Within DFT (r2SCAN), BiZrO4 [P-1] is found to have an effective mass of holes at 17° to the ac-plane normal of 3.3 mₑ, an effective mass of holes at 17° to the c-axis of 4.6 mₑ and a hole effective mass at 15° from the normal to the bc plane of 6.7 mₑ. Within r2SCAN+rVV10, Ba4Te3S [Pmmm] is found to have a hole effective mass along [100] of 0.51 mₑ, a b-axis hole effective mass of 0.85 mₑ and a c-axis hole effective mass of 1.1 mₑ. Within r2SCAN+rVV10, trigonal Ge3Te2Se [P3m1, trigonal] is found to have a hole effective mass in the ab plane of 0.23 mₑ and a c-axis hole effective mass of 0.72 mₑ. Within r2SCAN+rVV10, C16H23N3O5 [P1] is found to have a m_h* (3° from a) of 4.2 mₑ and an effective mass of holes at 9° to the ac-plane normal of 33 mₑ. Sb(SO4)F3 [P212121] was studied in r2SCAN+rVV10, where its hole effective mass along [100] equals 8.0 mₑ, its b-axis hole effective mass equals 11 mₑ and its c-axis hole effective mass equals 33 mₑ. Within DFT (r2SCAN), monoclinic BaGd2Si3O10 [P21/m, monoclinic] is found to have an effective mass of holes at 2° to the c-axis of 4.6 mₑ, a b-axis hole effective mass of 4.8 mₑ and a hole effective mass at 2° from the normal to the bc plane of 20 mₑ. monoclinic lithium hypophosphite [C2/m, monoclinic] was studied in r2SCAN+rVV10, where its b-axis hole effective mass equals 4.1 mₑ, its hole effective mass at 20 degrees from the direction perpendicular to the ab plane equals 5.0 mₑ and its m_h* (20° from a) equals 6.3 mₑ. Within r2SCAN+rVV10, monoclinic K4AuBrCl2 [P2/m, monoclinic] is found to have a b-axis hole effective mass of 0.77 mₑ and a m_h* (4° from a) of 7.9 mₑ. Within r2SCAN+rVV10, rhombohedral Tl2HgBe2F8 [R-3m, rhombohedral] is found to have a hole effective mass in the ab plane of 3.9 mₑ and a c-axis hole effective mass of 4.2 mₑ. triclinic (HBr)(Br2) [P-1, triclinic] was studied in r2SCAN+rVV10, where its m_h* at 25° from [110] equals 0.75 mₑ, its m_h* at 12° from [1−10] equals 2.2 mₑ and its hole effective mass at 8 degrees from the direction perpendicular to the ab plane equals 18 mₑ. Within DFT (r2SCAN), monoclinic Ce(PO4)Cl [C2/m, monoclinic] is found to have a c-axis hole effective mass of 0.59 mₑ. tetragonal ordered NaI0.2Br0.8 [I4/mmm, tetragonal] was studied in r2SCAN+rVV10, where its hole effective mass in the ab plane equals 0.95 mₑ. Within DFT (r2SCAN), orthorhombic Cd2UTcO8 [Cmmm, orthorhombic] is found to have a c-axis hole effective mass of 1.1 mₑ, a b-axis hole effective mass of 3.0 mₑ and a hole effective mass along [100] of 4.2 mₑ. monoclinic Cs2GaH3P4O14 [P21/c, monoclinic] was studied in DFT (r2SCAN), where its b-axis hole effective mass equals 6.7 mₑ, its m_h* at 23° from [101] equals 13 mₑ and its m_h* (30° from a) equals 25 mₑ. monoclinic BaCl2·2H2O [P21/c, monoclinic] was studied in DFT (r2SCAN), where its effective mass of holes at 8° to the c-axis equals 3.8 mₑ, its b-axis hole effective mass equals 7.7 mₑ and its hole effective mass at 8° from the normal to the bc plane equals 8.4 mₑ. Within r2SCAN+U, SrEuNiO2Br2 [I4mm] is found to have a hole effective mass in the ab plane of 46 mₑ. Within DFT (r2SCAN), double perovskite La2MgZrO6 is found to have a hole effective mass at 3 degrees from the direction perpendicular to the ab plane of 3.0 mₑ, a b-axis hole effective mass of 5.0 mₑ and a m_h* (3° from a) of 5.8 mₑ. Within r2SCAN+rVV10, β′-As2Te3 [P21/m] is found to have a m_h* at 22° from [101] of 0.19 mₑ, a hole effective mass along [10−1] of 0.41 mₑ and a b-axis hole effective mass of 0.44 mₑ. In the lab, As2Te3 (monoclinic, P21/c) shows a hole mass of 0.5 m_e (density-of-states). Within r2SCAN+rVV10, rhombohedral Rb3KCdCl6 [R-3c, rhombohedral] is found to have a hole effective mass in the ab plane of 6.5 mₑ and a c-axis hole effective mass of 8.5 mₑ. Within DFT (r2SCAN), rhombohedral La2ZnRuO6 [R-3, rhombohedral] is found to have a hole effective mass in the ab plane of 12 mₑ and a c-axis hole effective mass of 3.2 mₑ. trigonal RbCaYCl6 [P-31c, trigonal] was studied in r2SCAN+rVV10, where its hole effective mass in the ab plane equals 13 mₑ and its c-axis hole effective mass equals 4.3 mₑ. Within r2SCAN+rVV10, monoclinic MnSe5 [P2/m, monoclinic] is found to have an effective mass of holes at 15° to the c-axis of 0.64 mₑ, a b-axis hole effective mass of 0.96 mₑ and a hole effective mass at 15° from the normal to the bc plane of 1.1 mₑ. Within DFT (r2SCAN), rhombohedral CeCoH6 [R-3m, rhombohedral] is found to have a hole effective mass in the ab plane of 37 mₑ and a c-axis hole effective mass of 27 mₑ. AcAgOSe [P4/nmm] was studied in DFT (r2SCAN), where its hole effective mass in the ab plane equals 0.56 mₑ and its c-axis hole effective mass equals 1.7 mₑ. monoclinic La2HCl3 [C2/m, monoclinic] was studied in r2SCAN+rVV10, where its hole effective mass at 20 degrees from the direction perpendicular to the ab plane equals 2.2 mₑ, its b-axis hole effective mass equals 3.8 mₑ and its m_h* (20° from a) equals 16 mₑ. Within r2SCAN+rVV10, orthorhombic BaSrZnS3 [Pnma, orthorhombic] is found to have a c-axis hole effective mass of 1.4 mₑ, a hole effective mass along [100] of 1.5 mₑ and a b-axis hole effective mass of 1.8 mₑ. tetragonal Na2U2SiO8F2 [I41/amd, tetragonal] was studied in DFT (r2SCAN), where its hole effective mass in the ab plane equals 1.7 mₑ and its c-axis hole effective mass equals 3.4 mₑ. monoclinic C8H7N3OS [P21/c, monoclinic] was studied in r2SCAN+rVV10, where its b-axis hole effective mass equals 1.7 mₑ and its hole effective mass along [100] equals 14 mₑ. Within r2SCAN+rVV10, monoclinic La4PN2Te2 [C2/m, monoclinic] is found to have a b-axis hole effective mass of 2.0 mₑ, an effective mass of holes at 9° to the c-axis of 2.2 mₑ and a hole effective mass at 9° from the normal to the bc plane of 3.2 mₑ. Within r2SCAN+rVV10, monoclinic ordered Cd0.5Zn0.5Te0.75Se0.25 [C2, monoclinic] is found to have a hole effective mass at 20 degrees from the direction perpendicular to the ab plane of 0.30 mₑ, a b-axis hole effective mass of 0.57 mₑ and a m_h* (20° from a) of 1.4 mₑ. PbBiSbO6 [P-31c] was studied in DFT (r2SCAN), where its hole effective mass in the ab plane equals 0.77 mₑ and its c-axis hole effective mass equals 0.64 mₑ. monoclinic Cs2Ce2US6 [C2/m, monoclinic] was studied in r2SCAN+rVV10, where its b-axis hole effective mass equals 24 mₑ and its hole effective mass along [100] equals 42 mₑ.